| Compound | Space group | System | Method | Remark | Result |
|---|---|---|---|---|---|
| an N vacancy near the interface of Al2O3 on Al0.25Ga0.75N(0001) | - | 1.5 Å into the Al0.25Ga0.75N from interface 1, the Ga face, (0001), of Al0.25Ga0.75N against Al2O3, at a site bonded to 1 Al + 3 Ga, Fermi level at the VBM of Al0.25Ga0.75N, against N2 molecules | HISS | one site in one model; the defect moves or rebonds away from this site; not checked against measurements | formation energy (charge +1) 0.15 eV |
| gaseous SnH2Cl | - | name: chlorodihydridotin | B2GP-PLYP-D3(BJ)//ωB97X-D3(BJ) | not checked against measurements | vertical ionization energy 8.75 eV; adiabatic ionization energy 7.81 eV; vertical electron affinity 1.84 eV; adiabatic electron affinity 2.54 eV; anion vertical detachment energy 3.02 eV |
| product complex for C6H5NH2 + Si(OCH3)(OSiH3)3 → Si(OH)(OSiH3)3 + C6H5NHCH3 in the gas phase | - | singlet; second reactant: a molecular model of a methoxy group; surface modeled: silica | ωB97M-V//ωB97X-D3(BJ) | not checked against measurements | enthalpy at 298 K relative to the separated reactants -70.3 kJ/mol |
| hydrogen-terminated Si(001)-2×1 surface | - | reaction GeCl2(g) + H* → GeHCl2* (insertion in a surface bond) at a surface Si atom, calculated in a cell of 2.36 square nanometers | transition-state theory on r2SCAN+rVV10 | not checked against measurements | log10 of the rate constant of crossing the barrier in s⁻¹ (from the adsorbed state, 800 °C) 7.2; log10 of the rate constant of crossing the barrier in s⁻¹ (from the adsorbed state, 1000 °C) 8.0 |
| the gas-phase dissociative electron attachment e⁻ + Fe(OH)(Me-amd) → Fe(OH) + Me-amd⁻ | - | Me-amd: N,N'-dimethylacetamidinato | ωB97M-V//ωB97X-D3(BJ) | not checked against measurements; a ground state's spin is unsure | thermochemical threshold energy at 0 K 2.49 eV |
| second intermediate in the aqueous cleavage of the Si-Si bond of SiH2(OH)-SiH2SiH3 (a cluster model of silicon) by OH⁻ | - | 3 further explicit waters, etchant at 1 mol/L, associative path; at this point: with the bond broken and a new group on the center | ωB97M-V/SMD//B3LYP-D4 | - | intrinsic atomic orbital charge on the central Si 1.36 e; intrinsic atomic orbital charge on the leaving Si -0.33 e |
| an extra Al atom in amorphous LaAlO3 | - | charge +3, mean over cells | r²SCAN | a learned potential made the glass | Bader charge of Al (at the start of migration) 2.56 e; net spin moment (at the start of migration) 0 μB; distance from Al to its nearest atom (at the start of migration) 1.72 Å; strain energy of the glass (at the start of migration) 7.14 eV |
| CH3C(C)(CH2)NH2(ads) → CH3C(C)NH2(ads) + CH2(ads) on Co(0001) | - | - | harmonic transition-state theory on rev-vdW-DF2 | this method missed its lab check on barriers | log10 of the forward rate constant in s⁻¹ (200 °C) 9.3; log10 of the forward rate constant in s⁻¹ (300 °C) 9.9; log10 of the forward rate constant in s⁻¹ (400 °C) 10.4; log10 of the backward rate constant in s⁻¹ (300 °C, per site at unit coverages) 7.1 |
| uncovered Ru(0001) compared with a SiOCH surrogate, methylated amorphous SiO2 carrying 2.8 Si-bound CH3 and 1.4 OH per nm² | - | initial uptake of tricarbonyl(1,3-cyclohexadiene)ruthenium after the inhibitor (dimethylamino)trimethylsilane (100 Pa; a full layer wherever it stays), p_precursor = 10 Pa | transition-state theory on rev-vdW-DF2//r2SCAN+rVV10 (no better than guessing on published processes) | this method missed its lab check on sticking probabilities; first steps on ideal surfaces, not a film's selectivity; one patch of a glass that a learned potential made; the limits are for a further step that takes 1 s or no time; the slab may have a lower form; this approach missed its lab check on selectivity; uptake on Ru(0001) is rough; uptake on SiOCH may be too low | lower limit of log10 of the uptake rate on Ru(0001) over that on SiOCH (150 °C) 16.1; lower limit of log10 of the uptake rate on Ru(0001) over that on SiOCH (250 °C) 12.9; lower limit of log10 of the uptake rate on Ru(0001) over that on SiOCH (350 °C) 10.7; upper limit of log10 of the uptake rate on Ru(0001) over that on SiOCH (150 °C) 43.5; upper limit of log10 of the uptake rate on Ru(0001) over that on SiOCH (250 °C) 35.3; upper limit of log10 of the uptake rate on Ru(0001) over that on SiOCH (350 °C) 29.7 |
| amorphous gallium-zinc oxide (1:2 Ga:Zn) | - | Zn atom (bonded to 4 O at 1.85 to 2.27 Å), pristine, quenched model 1 | LAK on r2SCAN geometries | such values missed their lab check; a learned potential made the glass | quadrupole coupling C_Q of ⁶⁷Zn -35.2 MHz |
| rock-salt MgO | - | substitutional Fe on the Mg site, defect density 1e20 cm-3, +1 charge state, 5 unpaired spins, electron-phonon scattering not included | PBEsol (partly with r2SCAN force constants) + T-matrix and Boltzmann transport | the same calculation in r2SCAN missed its lab check on dopants that give free carriers; the defect's scattering is probably a little low; leaves out scattering by the defect's spin or reorientation | mean phonon-defect scattering rate from the force-constant change alone (2 THz) 0.028 ns⁻¹; mean phonon-defect scattering rate from the force-constant change alone (3 THz) 0.12 ns⁻¹; mean phonon-defect scattering rate from the force-constant change alone (4 THz) 0.28 ns⁻¹; mean phonon-defect scattering rate from the force-constant change alone (6 THz) 2.0 ns⁻¹; mean phonon-defect scattering rate from the force-constant change alone (8 THz) 36 ns⁻¹; mean phonon-defect scattering rate from the force-constant change alone (12 THz) 82 ns⁻¹ |
| crystalline Al2O3 | R-3c | etch reaction 1/2 Al2O3(s) + 3 HCl(g) + NH3(g) → AlCl3(NH3)(g) + 1.5 H2O(g) | r2SCAN+rVV10 | - | overall reaction energy per atom removed -0.18 eV |
| a-In–Ga–Zn–O with cation ratio In:Ga:Zn = 5:1:6 | - | In atom (neighbours O at 2.10, 2.15, 2.19, 2.30, 2.36 and 2.38 Å; nearest metal Zn at 3.07 Å; 2.57 Å from the defect) at interstitial H (charge +1; as a hydroxyl; nearest metals Zn at 2.5 Å, In at 2.6 Å, In at 2.7 Å, In at 3.1 Å and Ga at 3.2 Å) | LAK ΔSCF on r2SCAN geometries | not checked against measurements; a learned potential made the glass; without the cell's charged background, about 0.2 eV higher per unit of positive charge | core-level In 3d binding-energy shift (relative to its element's mean in the defect-free film) 0.43 eV |
| gas-phase reaction CH3OH → CH3 + OH | - | - | ωB97M-V//PBE0-D3(BJ) | - | reaction enthalpy at 298 K 383.9 kJ/mol |
| (111) surface of iridium with 25% of its fcc hollows occupied by oxygen in a 2×2 superstructure | - | Br atom (bonded to Ir of the surface; one of 2 alike) of reacted Br2 (split into 2 × Br (on Ir)), adsorbed at a surface density of 0.98 × 10¹⁴ per cm² | r2SCAN ΔSCF on r2SCAN+rVV10 geometries | not checked against measurements; other products may be lower | core-level Br 3d5/2 binding-energy shift (relative to Br bonded to Br in gaseous Br2, after adding the adsorbate-free surface's work function) -4.46 eV; initial-state part of the Br 3d5/2 shift (relative to Br bonded to Br in gaseous Br2, after adding the adsorbate-free surface's work function) -1.05 eV; final-state (screening) part of the Br 3d5/2 shift (relative to Br bonded to Br in gaseous Br2, after adding the adsorbate-free surface's work function) -3.41 eV |
| loss of CH3CH(CH2)CH3 from Ti(CH3CH(CH2)CH3)Br3* to form TiBr3* + CH3CH(CH2)CH3* on γ-TiAl(110) (Al-terminated) | - | - | harmonic transition-state theory on RPBE//rev-vdW-DF2 | may include the slab's own magnetism | log10 of the backward rate constant in s⁻¹ (300 °C, per site at unit coverages) 7.0 |
| peroxide defect (q = +2) formed by hole self-trapping in amorphous In-Ga oxide with In:Ga = 1:5 | - | on atoms within a few Å of an O site at the top of the valence band, originally bonded to Ga at 1.77 Å, Ga at 1.79 Å, Fermi level at the conduction band minimum, against the perfect film | HSE | a learned potential made the glass; not checked against measurements, and a related check on crystals missed; one site in one model | formation energy (charge +2) 4.38 eV |
| InGaZnO4 (amorphous, quench rate = 270 K/ps) | - | O atom (bonded to 2 In, 1 Ga and 1 Zn; 2.53 Å from the defect) at an O vacancy holding two H (charge 0; as two H on metals; the missing O was bonded to 2 In and 2 Ga; nearest metals Ga at 1.8 Å, In at 2.1 Å, Ga at 2.4 Å, In at 2.5 Å and In at 3.6 Å) | HSE06 on r2SCAN geometries | such values missed their lab check; a learned potential made the glass | quadrupole coupling C_Q of ¹⁷O 4.41 MHz |
| an extra Mg atom in fluorosilicate glass (SiOF) with 7% F | - | charge +2, mean over cells' lowest sites | r²SCAN | this method missed its lab check; the glass is a bond-switching model | distance from Mg to its nearest atom 2.00 Å |
| gas-phase dissociative electron attachment e⁻ + WO2(OEt)2 → WO2(OEt)⁻ + OEt | - | - | r2SCAN-D4//ωB97X-D3(BJ) | not checked against measurements; a structure keeps a stray imaginary mode | thermochemical threshold energy at 0 K 2.71 eV |
| C dangling bond (backed by three Si, a C adatom on the hollow site) near the interface of SiO2 on the polar faces of 4H-SiC (model 3) | - | d = 0.4 Å into a-SiO2 from interface 1, 4H-SiC(0001) Si face / a-SiO2 | TASK | one site in one model; shallow levels aren't counted | stable charge with the Fermi level at the VBM of 4H-SiC 0.00 e; stable charge with the Fermi level at the CBM of 4H-SiC -1 e |
| methylated amorphous SiO2 with 2.8 Si-CH3/nm² and 1.4 OH/nm² (model of SiOCH) | - | reaction O-H* + SiMe(NMe2)3 → O-SiMe(NMe2)2* + HNMe2 (SiMe(NMe2)3 = tris(dimethylamino)(methyl)silane), cell footprint 1.45 nm² | r2SCAN+rVV10 | this method missed its lab check on barriers; one patch of a glass that a learned potential made; the slab may have a lower form | activation barrier (from the adsorbed state) 0.60 eV; transition-state energy (relative to the separated reactants) -0.30 eV |
| amorphous In-Ga-Zn oxide (In:Ga:Zn = 1:1:2) | - | Zn atom (bonded to 4 O at 1.95 to 2.15 Å), defect-free, quenched sample 3 | r²SCAN | such values missed their lab check; a learned potential made the glass | quadrupole coupling C_Q of ⁶⁷Zn 26.1 MHz; field-gradient asymmetry η 0.40 |
| rock salt-type GaN:Zn,Zr (25% Zn, 25% Zr, relative to all cations) | - | no applied stress, one SQS realization with cell contents Ga24Zn12Zr12N48 | r2SCAN+rVV10 | - | mean Bader charge of Ga 1.70 e; mean Bader charge of Zr 2.38 e; mean Bader charge of Zn 1.16 e; mean Bader charge of N -1.73 e |
| monoclinic (P21/c) Hf0.5Zr0.5O2 with Mn on 3.12% of the cation sites and compensating vacancies on 1.56% of the O sites | - | stress-free, one quasi-random Zr16Hf15MnO63 cell | r2SCAN+rVV10 | - | mean static permittivity (at fixed strain) 18.3; lowest principal static permittivity (at fixed strain) 15.2; middle principal static permittivity (at fixed strain) 19.2; highest principal static permittivity (at fixed strain) 20.5 |
| the gas-phase dissociation AsH2(SH)⁻ → AsH2 + SH⁻ | - | - | ωB97M-V//ωB97X-D3(BJ) | not checked against measurements | dissociation energy at 0 K 0.57 eV |
| perovskite modification of SrTiO3 | - | (001) film clamped to the lattice of SrRuO3, space group Cc, pseudocubic axes a ≤ b | GGA-PBEsol | the same calculation in r2SCAN+rVV10 missed its lab check; functionals disagree on how polar it is; the cell is polar, so this may be a frozen ferroelectric's response; its symmetry isn't settled; r2SCAN+rVV10 missed a lab check of how strain shifts anatase's soft mode; omits the quantum motion that keeps real SrTiO3 non-polar | soft-mode frequency along a 20 cm-1; soft-mode frequency along b 20 cm-1; soft-mode frequency along c 94 cm-1; soft-mode share of the ionic permittivity along a 0.48; soft-mode share of the ionic permittivity along b 0.51; soft-mode share of the ionic permittivity along c 0.90 |
| reaction Mo((CH3)3CN)2(N(CH3)2)2* → Mo((CH3)3CN)2(CH3NCH2)(N(CH3)2)* + H* on Mo(321) | - | - | optB88-vdW//rev-vdW-DF2 | the same calculation in rev-vdW-DF2 missed its lab check; only an estimate, as no saddle converged; further bonds break past the saddle | activation barrier from the adsorbed reactant 0.59 eV; energy of the transition state relative to the gas-phase reactant -4.08 eV |
| isolated neutral Sc–Pd atom pair | - | screened-to-unscreened ratio of the internuclear potential, for the lowest state found | scalar-relativistic r2SCAN | not checked against measurements | screening function (1.2 Å apart) 0.00356; screening function (1.3 Å apart) 0.00227; screening function (1.4 Å apart) 0.00135; screening function (1.5 Å apart) 0.000709; screening function (1.6 Å apart) 0.000271; screening function (1.8 Å apart) -0.000222 |
| La3Pd4Ge4 | Immm | r2SCAN structure, axes a < b < c | LAK | - | mean Fermi velocity 4.35 ×10⁵ m/s |
| reaction Nb(CH3O)5(g) + 2 SiCl4(g) → NbSi2(s) + 5 CO(g) + 7/2 H2(g) + 8 HCl(g) | - | - | r2SCAN+rVV10//rev-vdW-DF2 | this method missed its lab check, putting depositions too far uphill | electronic reaction energy 17.01 eV; reaction free energy with each gas at 1 bar (200 °C) 6.42 eV; reaction free energy with each gas at 1 bar (300 °C) 4.60 eV; reaction free energy with each gas at 1 bar (400 °C) 2.77 eV |
| Ru(0001) at a terrace loading of 1.0 O/nm² | - | etch step *RuO3 + *O → RuO4(g) (the Ru is an adatom, and takes O from the terrace), simulation cell with a 1.01 nm² cross-section parallel to the surface | r2SCAN+rVV10 | not checked against measurements; a higher saddle may lie on the way; the saddle may be that of another motion | activation barrier 0.99 eV; overall barrier (largest rise from any state to a later one, desorption included) 6.23 eV |